Simulation summary

| Crystal | Space group | System | Functional | Remark | Result |
|---|---|---|---|---|---|
| 4H-SiC | No. 186 | interstitial Co atom ($\mathrm{Co_{i}}$), net spin 2 μB at charge +1 and 1 μB at charge 0, in a metastable form at charge 0 | r2SCAN + one-dimensional multiphonon theory with HSE06 coupling | one charge is never the lowest (negative U); one vibration describes it poorly; such values missed their lab check badly, and real capture can be far faster | direct non-radiative multiphonon capture cross-section for holes at room temperature, defect initially in charge state 0 1e-19 cm² |
| Ga1 In1 O4 Zn1 | No. 10 | Ir on the Ga site (IrGa), with its cations ordered, net spin 0 μB at charge +2 and 1 μB at charge +1 | DD-r2SCAN + one-dimensional multiphonon theory with HSE06 coupling | a lower electronic state was found; other routes probably dominate; depends on where the coupling is taken; such values missed their lab check badly, and real capture can be far faster | electron capture cross section by direct multiphonon emission at room temperature for the defect in charge state +2 3.5e-18 cm² |
| α-quartz SiO$_{2}$ | No. 154 | P on the Si site (PSi), net spin 0 μB at charge +1 and 1 μB at charge 0 | HISS + one-dimensional multiphonon theory with HSE06 coupling | one charge is never the lowest (negative U); the carrier changes its orbital on the way; from an extrapolated curve; other routes probably dominate; such values missed their lab check badly, and real capture can be far faster | electron capture cross section by direct multiphonon emission at room temperature for the defect in charge state +1 1.1e-19 cm² |
| alpha-Al$_{2}$O$_{3}$ | No. 167 | P on the O site (PO), net spin 1 μB at charge +2 and 0 μB at charge +1, in a metastable form at charge +1 | HSE06 + one-dimensional multiphonon theory | one charge is never the lowest (negative U); from an extrapolated curve; depends on where the coupling is taken; such values missed their lab check badly, and real capture can be far faster | direct non-radiative multiphonon capture cross-section for holes at room temperature, defect initially in charge state +1 3e-22 cm²; direct non-radiative multiphonon capture cross-section for holes at 150 K, defect initially in charge state +1 1.9e-23 cm²; direct non-radiative multiphonon capture cross-section for holes at 450 K, defect initially in charge state +1 1.9e-21 cm²; nonradiative hole capture coefficient at room temperature, direct multiphonon emission, for a centre initially in charge state +1 2.4e-15 cm³/s; E$_{a}$ of the hole-capture cross-section σ$_{p}$(T) around 300 K (initial charge state q = +1) 0.11 eV |